Computed values

## CaZn5P4 in P-3m1
PET-OMat-S (machine-learned potential) results
elastic modulus C11: 59.28 GPa
elastic modulus C12: 123.9 GPa
elastic modulus C13: 34.33 GPa
elastic modulus C33: 117.2 GPa
elastic modulus C44: -120.2 GPa

## Na4H2O2BrCl in Pm, -3% axial strain in the [010] direction
hybrid DFT (HSE06) results
computed energy band gap: 4.7 eV

## Ga3BSb4 in P-4m2
hybrid DFT (HSE06) results
computed energy band gap: 0.5 eV

## RbNa2P in Pmmn, constrained to the CsNa2P lattice
hybrid DFT (HSE06) results
computed Eg (direct): 0.645 eV

## Al3B2As5 in Imm2
PET-OMat-S (machine-learned potential) results
E_f: -0.1 eV atom⁻¹

## Na3ZnF6 in R3
DFT-LDA results
remark: doubtful: the average over energy may be far from the value at the Fermi level itself, and can even change the other way
density of states within about 0.2 eV of the Fermi energy: 1.009 states/eV per atom

## Al2Si in P4/nmm
vdW-DF2 results
density of states within about 0.2 eV of the Fermi energy: 0.431 states/eV per atom

## SiSn in P63mc
SCAN+rVV10 results
computed Eg (direct): 0.602 eV

## MgAl2Se4 in P-42m
DFT-LDA results
bulk modulus: 45 GPa

## rubidium niobate in R3m, constrained to the KNbO3 lattice
SevenNet-l3i5 (machine-learned potential) results
lowest optical-branch frequency at the BZ center (negative for an imaginary mode): 156.7 cm-1

## CsNaNb2O6 in Pm
SG4 results
average ε∞: 4.315
n∞ (orientational average): 2.077

## Si4GeSn3 in Cm, -3% axial strain in the [100] direction
SevenNet-l3i5 (machine-learned potential) results
remark: without LO-TO splitting
highest-frequency Γ mode without LO–TO splitting: 424 cm-1

## Pt3S2Se4 in Cm
r2SCAN+D3(BJ) results
E_f: -0.5 eV atom⁻¹

## Sn4SSe7 in P3m1
r2SCAN+D3(BJ) results
density: 5.669 g cm⁻³
mean nearest-neighbour distance: 2.690 Å
lattice parameter a: 3.804 Å
unit cell dimension c: 24.77 Å
⟨dNN⟩ (Sn site, 6-fold coordination): 2.694 Å

## Sc6Co3RuNi2 in I4mm
SevenNet-l3i5 (machine-learned potential) results
average volume per atom: 16 A^3/atom

## KLiHgTe2 in I-4m2
WC results
average volume per atom: 30 A^3/atom